DFT results

reaction SiH3SiH* → SiH3* + SiH* on Si/Ti-terminated C54-TiSi2(131) (axes a < b < c) | r2SCAN+rVV10//rev-vdW-DF2 (remark: not checked against measurements; an adsorbate has partly split) | energy of reaction with all species adsorbed separately -0.71 eV
Ru(0001), with a quarter layer of O in hcp hollows (2×2), reaction Ru(EtCp)2 → C14H17Ru* + H* (by C-H scission, with the H going to the surface's O; Ru(EtCp)2 = bis(ethylcyclopentadienyl)ruthenium), 1.01 nm² cell | rev-vdW-DF2//r2SCAN+rVV10 (remark: not checked against measurements) | E(adsorbed products) − E(separated reactants), with the surface annealed -1.17 eV
reaction MoH2Cp2* + O* → MoH2(cyclo[CCHCHCHCH])(Cp)* + OH* on Mo(111) | RPBE//rev-vdW-DF2 (remark: this method puts whole depositions too far uphill) | energy of reaction with all species adsorbed separately -1.40 eV
the reaction CCCC* → 2 C2* on Ir(211) | rev-vdW-DF2 (remark: not checked against measurements) | energy of reaction with all species adsorbed separately -0.97 eV
SiCl(ads) → Cl(ads) + Si(ads) on NiSi(111) (Ni/Si termination) | optB88-vdW//rev-vdW-DF2 (remark: not checked against measurements) | energy of reaction with all species adsorbed separately -0.37 eV
reaction AlH(N(CH3)2)2* → AlH(N(CH3)2)* + N(CH3)2* on Al-terminated γ-TiAl(110) | optB88-vdW//rev-vdW-DF2 (remark: this method puts whole depositions too far uphill) | energy of reaction with all species adsorbed separately 0.35 eV
elementary step ScBr2* + H* → ScBr* + HBr* on Al/Sc-terminated Al3Sc(111) | r2SCAN+rVV10//rev-vdW-DF2 (remark: this method puts whole depositions too far uphill) | energy of reaction with all species adsorbed separately 2.92 eV
reaction Ti(CH3)2Cp2* → Ti(cyclo[CCHCHCHCH])(CH3)2(Cp)* + H* on Al-terminated Al3Ti(110) | optB88-vdW//rev-vdW-DF2 (remark: this method puts whole depositions too far uphill) | energy of reaction with all species adsorbed separately 0.03 eV
hydrogen transfer step MeC(NiPr)2* + H2O* → MeC(NiPr)(NHiPr)* + OH* on Cu(111), HiPr-amd: N,N'-diisopropylacetamidine, iPr-amd: N,N'-diisopropylacetamidinate | r2SCAN+rVV10//rev-vdW-DF2 (remark: not checked against measurements) | energy of reaction with all species adsorbed separately -0.24 eV
CH3CCHCCH3* dissociation to CH3CCHCCH2* + H* on the IrAl(110) surface exposing both Al and Ir | rev-vdW-DF2 (remark: not checked against measurements) | energy of reaction with all species adsorbed separately 0.30 eV
reaction Al(CH3CH(CH2)CH3)3Cl* + NiCl* → Al(CH3CH(CH2)CH3)2Cl* + Ni(CH3CH(CH2)CH3)Cl* on Al/Ni-terminated NiAl(110) | r2SCAN+rVV10//rev-vdW-DF2 (remark: this method puts whole depositions too far uphill) | energy of reaction with all species adsorbed separately -1.21 eV
clean W(110), reaction HfCl4 → HfCl3* + Cl* at a full inhibitor layer of diethyl sulfide (bound by Et2S → C2H5S* + C2H5*; 2.7 per nm²), A = 1.48 nm² per cell | optB88-vdW//r2SCAN+rVV10 (remark: not checked against measurements) | reaction energy from the separated reactants to the adsorbed products -0.76 eV
otherwise H-covered Si(001)-2×1 with unrebonded SB steps, reaction SiH2Cl* + H* → SiH2* + HCl(g) (elimination from an adsorbed fragment; the group's Cl leaves with the other site's H) at two neighbouring atoms of a step's edge (Si-SiH2Cl and Si-H), 4.73 nm² cell | r2SCAN+rVV10 (remark: not checked against measurements) | E_rxn to the isolated products, best site sampled 2.01 eV
amorphous HfO2 surface with an OH density of 6.7 nm⁻², reaction O-H* + Hf(MeCp)2Me(OMe) → O-Hf(MeCp)2Me* + MeOH (Hf(MeCp)2Me(OMe) = methoxo(methyl)bis(methylcyclopentadienyl)hafnium) at a full inhibitor layer of acetylacetone (enol) (bound by Hacac + OH* → C5H7O2* + H2O; 3.3 per nm²), less one molecule per cell,, A = 1.19 nm² per cell | HSE06-D3(BJ)//r2SCAN+rVV10 (remark: not checked against measurements; a surface atom is drawn up, over an unknown barrier; one patch of a glass that a learned potential made) | reaction energy including product desorption, relative to the separated reactants 0.49 eV
CH3N(C)CHCH2N(CH2)CH2* dissociation into CH3N(C)CHCH2* and CH2NCH2* on the Al/Co-terminated CoAl(110) surface | RPBE//rev-vdW-DF2 (remark: not checked against measurements) | energy of reaction with all species adsorbed separately -1.03 eV
amorphous SiO2 with 4.1 OH per nm², reaction O-H* + RuO4 → O-RuO3(OH)* at a full inhibitor layer of 1,2,4-triazole (bound by triazole + OH* → C2H2N3* + H2O; 3.4 per nm²), 1.45 nm² cell | rev-vdW-DF2//r2SCAN+rVV10 (remark: not checked against measurements; one patch of a glass that a learned potential made; the slab has a lower form) | reaction energy from the separated reactants to the adsorbed products 1.38 eV
reaction TiI* + H* → Ti* + HI* on Si-terminated TiSi(210) (axes b < c < a) | r2SCAN+rVV10//rev-vdW-DF2 (remark: this method puts whole depositions too far uphill) | energy of reaction with all species adsorbed separately 2.35 eV
amorphous ZrSiO4, reaction Zr-O + H2O → Zr-OH + H-O of one molecule with one Zr-O bond, at one 2.23 Å bond picked as typical, with the attacked Zr bonded to 7 O, and the leaving O to 4 Zr at angles of 97°, 109° and 140° to the bond | r2SCAN on r2SCAN+rVV10 geometries (remark: the same calculation in r2SCAN+rVV10 missed its lab check on reaction energies; a learned potential made the glass; other bonds change too; the search is unsure in glasses with a metal; the attacked bond doesn't fully break) | ΔEr with respect to the isolated gas molecule and the empty glass host (exothermic if < 0) 0.98 eV
the reaction Mo(NH)F3* → Mo(NH)F2* + F* on Mo/N-terminated β-Mo2N(001) | rev-vdW-DF2 (remark: this method puts whole depositions too far uphill) | energy of reaction with all species adsorbed separately 0.45 eV
wurtzite CoO(0001) with 5.7 bridging OH per nm² (a model of native cobalt oxide), reaction C5H7O2* + H2 → Hacac + H* at a full inhibitor layer of acetylacetone (enol) (bound by Hacac + OH* → C5H7O2* + H2O; 2.8 per nm²), A = 1.40 nm² per cell | r2SCAN+rVV10 (remark: this method missed its lab check on layers' densities and losses) | reaction energy from the separated reactants to the adsorbed products 1.12 eV | reaction energy including product desorption, relative to the separated reactants 1.95 eV | ΔEr for non-interacting reactants going to non-interacting products, with the surface annealed 1.82 eV | ΔE_des (gaseous product) 0.83 eV
H-terminated Si(001)-(2×1) except at the reaction site, reaction SiH2CH3* + H* → SiH2* + CH4(g) (elimination from an adsorbed fragment; the group's CH3 leaves with the other site's H) at neighbouring atoms of two dimers in one row (Ge-SiH2CH3 and Ge-H), A = 2.36 nm² per surface cell | rev-vdW-DF2//r2SCAN+rVV10 (remark: not checked against measurements; the path's product lies well above the lowest) | reaction energy including product desorption 1.87 eV | reaction energy with products still adsorbed 1.73 eV | desorption energy of the volatile product 0.14 eV
porous organosilicate glass (SiCOH) with a CH3:Si ratio of 2:3 (Si27C18O45H54 model), reaction Si-CH3 + NH3 → Si-NH2 + CH4 of one molecule with one Si-CH3 bond, at one 1.84 Å bond picked for a low transition state and for a low product, with the attacked Si bonded to 3 O and 1 C, and the leaving C to 3 H and 1 Si at angles of 111°, 111° and 111° to the bond | r2SCAN+rVV10 (remark: this method missed its lab check on reaction energies; the glass is a bond-switching model) | reaction energy E_rxn (w.r.t. the isolated molecule and bare glass, by-product outgassed, negative if downhill) -0.78 eV
the reaction HMe-amd* → Me-amd* + H* on Ru/Si-terminated CsCl-type RuSi(110), HMe-amd: N,N'-dimethylacetamidine, Me-amd: N,N'-dimethylacetamidinate | r2SCAN+rVV10//rev-vdW-DF2 (remark: not checked against measurements) | energy of reaction with all species adsorbed separately -0.33 eV
reaction Al(CH3)2(Cp)* → Al(CH3)(Cp)* + CH3* on Al/Rh-terminated RhAl(110) | r2SCAN+rVV10//rev-vdW-DF2 (remark: this method puts whole depositions too far uphill) | energy of reaction with all species adsorbed separately -0.25 eV